{"compound": "ordered NbSnTe1.5S1.5Se", "space_group": "Cm", "method": "DFT-HSE06", "calculated bandgap [eV]": 0.00}
{"compound": "CuGe2As3", "space_group": "Imm2", "system": "(100) surface, 7.9 Å film", "method": "DFT-r2SCAN", "mean density of states in a window of roughly ±0.2 eV centred on E_F [states/eV per atom]": 0.179}
{"compound": "Co6Ni3Cu", "space_group": "Amm2", "system": "(110) surface, 7.6 Å film", "method": "HSEsol", "remark": "doubtful: the run may have ended in a false, metastable or unconverged electronic or spin state", "workfunction [eV]": 4.25}
{"compound": "Mg2TaPd9", "space_group": "P4/mmm", "system": "neutral interstitial H atom, 24 atoms per supercell", "method": "r2SCAN-L", "mean density of states in a window of roughly ±0.4 eV centred on E_F [states/eV per atom]": 0.628}